Computed values

ZrCl₄ in P2/c, #13 (at p = 3 GPa) was studied in r2SCAN+D3(BJ) (remark: doubtful), where its hole mass (harmonic mean over directions) equals 1.344 m_e.
Na3LiS4 in P-3m1 (-2.4% biaxial strain in the (0001) plane) was studied in DFT-LDA, where its hole mass (harmonic mean over directions) equals 1.431 m_e.
Within DFT (PBE), GeSi3 in Cm is found to have a hole mass (harmonic mean over directions) of 0.189 m_e.
In the lab, unstrained CdS (P63mc) shows a hole mass of 0.8 m_e (300 K). wurtzite CdS ((11-20) plane strained biaxially by +2.4%, remaining dimensions unchanged) was studied in DFT-LDA, where its hole mass (harmonic mean over directions) equals 0.292 m_e, its energy relative to the unstrained cell equals 11.51 meV/atom and its mean in-plane stress, positive in tension equals 3.305 GPa.
Measurements on ZrO2 (Fm-3m) find a Young's modulus of 210 GPa (cubic), a C11 of 410 GPa (cubic, single crystal) and a C12 of 110 GPa (cubic, single crystal, Y2O3-stabilised, 4-20 wt% Y2O3). Measurements on ZrO2 (monoclinic, P21/c) find a shear modulus of 96.5 GPa. Within r2SCAN+rVV10, cubic ZrO2 in Fm-3m is found to have a hole mass (harmonic mean over directions) of 0.705 m_e, a shear modulus (Hill average) of 116.4 GPa, a Young's modulus (Hill average) of 304.1 GPa, an elastic constant C11 of 561.5 GPa and an elastic constant C12 of 112.2 GPa.
Within LDA (VWN), AlBN2 in P-4m2 (-1.2% biaxial strain in the (001) plane) (remark: doubtful) is found to have a hole mass (harmonic mean over directions) of 0.740 m_e.
Within DFT (PBEsol), Al3As2Sb in Cm (+3% biaxial strain in the (001) plane, other dimensions held) (remark: doubtful) is found to have a hole mass (harmonic mean over directions) of 0.197 m_e.
GeSi₄ in R3m, #160 (biaxially strained by +0.75% in the (0001) plane) was studied in GFN1-xTB (tight binding), where its hole mass (harmonic mean over directions) equals 0.288 m_e, its energy relative to the unstrained cell equals 1.359 meV/atom and its mean in-plane stress, positive in tension equals 1.274 GPa.
SiGe in P2₁/m, #11 (biaxially strained by +1% in the (001) plane) was studied in GFN1-xTB (tight binding) (remark: doubtful: the gap is so narrow that the bands may be inverted), where its hole mass (harmonic mean over directions) equals 0.172 m_e.
Cs₂Ge₂Cl₃Br₃ in Cm, #8 was studied in DFT-LDA (remark: doubtful: the gap is so narrow that the bands may be inverted), where its hole mass (harmonic mean over directions) equals 0.033 m_e.
Mg₂PBr in R3m, #160 (biaxially strained by -3% in the (11-20) plane) was studied in DFT (PBEsol) (remark: doubtful: the gap is so narrow that the bands may be inverted), where its hole mass (harmonic mean over directions) equals 0.283 m_e.
Within PBE+D3, demicheleite-(Cl) (BiSCl) (at p = 1.5 GPa) is found to have a hole mass (harmonic mean over directions) of 0.609 m_e.
scheelite-type TlTcO₄ was studied in DFT (PBEsol), where its hole mass (harmonic mean over directions) equals 1.127 m_e, its shear modulus (Hill average) equals 8.49 GPa, its Young's modulus (Hill average) equals 22.82 GPa, its elastic constant C11 equals 33.69 GPa and its elastic constant C12 equals 22.38 GPa.
Within DFT (PBE), MgZn₅O₆ in R3, #146 ((0001) plane strained biaxially by +2%, remaining dimensions unchanged) is found to have a hole mass (harmonic mean over directions) of 0.547 m_e, an energy relative to the unstrained cell of 8.270 meV/atom and a mean in-plane stress, positive in tension of 5.405 GPa.
In2GaAlS6 in R3 was studied in DFT (PBEsol), where its hole mass (harmonic mean over directions) equals 0.635 m_e.
Within DFT (PBEsol), Sr2ScTaO6 in Amm2 (remark: doubtful) is found to have a hole mass (harmonic mean over directions) of 1.528 m_e.
As measured, unstrained TiO2 (anatase, I41/amd) has a hole mass of 0.8 m_e. brookite TiO₂ (-3% uniaxial strain parallel to [001]) was studied in GFN1-xTB (tight binding) (remark: doubtful), where its hole mass (harmonic mean over directions) equals 2.216 m_e.
Within WC, BiMn₂VO₇ in Cm, #8 (biaxially strained by +2% in the (001) plane) (remark: doubtful) is found to have a hole mass (harmonic mean over directions) of 1.404 m_e.
Within DFT (PBEsol), Mg₂Pb₃S₄Se in Imm2, #44 ((001) plane strained biaxially by +3%, remaining dimensions unchanged) is found to have a hole mass (harmonic mean over directions) of 0.423 m_e, an energy relative to the unstrained cell of 16.51 meV/atom and a mean in-plane stress, positive in tension of 3.627 GPa.
Within DFT (PBEsol), GaAlB₂N₄ in Cm, #8 (biaxially strained by -2.4% in the (001) plane) is found to have a hole mass (harmonic mean over directions) of 0.715 m_e, an energy relative to the unstrained cell of 16.71 meV/atom and a mean in-plane stress, positive in tension of -13.77 GPa.
Within DFT (PBE), Pb₄SSe₃ in Imma, #74 (remark: doubtful: the gap is so narrow that the bands may be inverted) is found to have a hole mass (harmonic mean over directions) of 0.103 m_e.
Within r2SCAN meta-GGA, Ba₂ZrTiO₆ in Fm-3m, #225 (-0.5% uniaxial strain parallel to [111]) (remark: doubtful) is found to have a hole mass (harmonic mean over directions) of 1.238 m_e.
K2NiF4-type Ca₂SiO₄ was studied in vdW-DF-cx, where its hole mass (harmonic mean over directions) equals 1.150 m_e.
AlB3N4 in Pmm2 (at 3 GPa) was studied in PBE+D3(BJ) (remark: doubtful), where its hole mass (harmonic mean over directions) equals 1.129 m_e.